According to r2SCAN on HSE06 geometries, the Va_O–Nb_Hf pair in monoclinic HfO₂ [P2₁/c] (charge -2, spin 1/2, on the O site with 4 Hf at a mean 2.20 Å, about C1 symmetry, nucleus: Nb with 6 O at 2.08 to 2.36 Å, part of the defect and with the most spin) has a Voronoi spin population of the atom of 0.774 electrons.
According to PBEsol ΔSCF on r2SCAN+rVV10 geometries, a surface Cu atom (bonded to H and 9 Cu, and to Ge of the adsorbate; 0.1 Å above the adsorbate-free surface's top heavy atom; one of 2 alike) beside the adsorbed product of the step GeH4 → GeH3* + H* on adsorbate-free Cu(111) (at a coverage of 1.14/nm²) (remark: its lab check passed, but had no case like this; the product may have lower forms) has a Cu 2p3/2 BE (vs. E_F, one-point calibration to experiment) of 932.85 eV and a Cu 2p3/2 chemical shift referenced to the substrate's own Cu 2p3/2 line of 0.04 eV.
At the rev-vdW-DF2 level, Si₃H₈* → SiH₃SiH₂* + SiH₃* on Si-terminated NbSi₂(10-12) with 3.9 N(CH₃)₂ nm⁻² preadsorbed (in-plane cell area 1.53 nm²) (remark: this method missed its lab check on clean surfaces' barriers; the surface itself rearranges; the layer rearranges into a higher form than its reference, and a lower one may exist; any barrier to entering the layer is left out; only an estimate, as no saddle converged) shows an energy of the activated complex relative to the reactant in the gas phase of 0.22 eV.
According to optB88-vdW//rev-vdW-DF2, SiH₂I on PtSi(011) (axes b < a < c), Si termination, precovered with 6.3 I per nm² (in-plane cell area 1.58 nm²) (remark: the same calculation in rev-vdW-DF2 missed its lab check on clean surfaces; the surface itself rearranges) has an energy of formation from SiH₄(g), HI(g) and H₂(g) of -0.58 eV and a ΔE_ads relative to the clean surface (positive = weaker adsorption) of 1.23 eV.
At the LC-ωPBE-D3(BJ)/SMD//B3LYP-D4 level, the combined attack of HF and H₃O⁺ in water that cleaves the Zr–N bond of the oxidized zirconium nitride surface model ZrF₃-NH₂ (3 additional explicit water molecules, 1 M preassociated etchant, incoming ligand binds to the metal first) (remark: this method missed its lab check; the change with temperature is unreliable; the metal has fewer neighbors than in many solids, so may react far more easily than its film; the metal may hold too few waters; ωB97M-V's barriers on metals are below measured ones) shows a log10 of the pseudo-first-order Eyring rate constant per bond in s⁻¹ at 80 °C and 1 mol/L preassociated etchant of 4.4.
At the r2SCAN + T-matrix level, Be on Ga's site in beta-Ga2O3 [C2/m] (tetrahedral Ga site, charge +1) (remark: not checked against measurements; the defect's scattering is probably a little low; a charged defect's resonance can depend on the cell's size) shows a lowest phonon scattering resonance frequency (sharp or broad) from phase-shift analysis of 2.8 THz.
At the DFT (r2SCAN) level, the Beᵢ–Be_Ga pair in wurtzite GaN [P6₃mc] (defect charge of +1) shows a N Bader charge (mean of 2 atoms, 1.5 Å from defect centre) of -1.92 e, a net atomic charge from Bader analysis for one N atom 2.0 Å from the center of the defect of -1.81 e, a net atomic charge from Bader analysis for one N atom 2.4 Å from the center of the defect of -1.85 e, a net atomic charge from Bader analysis for one N atom 2.7 Å from the center of the defect of -1.81 e, a Ga Bader charge (mean of 2 atoms, 2.9 Å from defect centre) of 1.60 e and a Ga Bader charge (mean of 2 atoms, 3.1 Å from defect centre) of 1.60 e.
According to G0W0@ωB97X-D3(BJ)//ωB97X-D3(BJ), gaseous Ta(NtBu)(NH2)3 (name: triamido(tert-butylimido)tantalum) (remark: not checked against measurements) has an E_B of occupied level 13 (numbered from the HOMO, degenerate levels grouped) of 17.3 eV, an E_B of occupied level 14 (numbered from the HOMO, degenerate levels grouped) of 22.0 eV, an E_B of occupied level 15 (numbered from the HOMO, degenerate levels grouped) of 22.3 eV, an E_B of occupied level 16 (numbered from the HOMO, degenerate levels grouped) of 25.6 eV and an E_B of occupied level 17 (numbered from the HOMO, degenerate levels grouped) of 26.1 eV.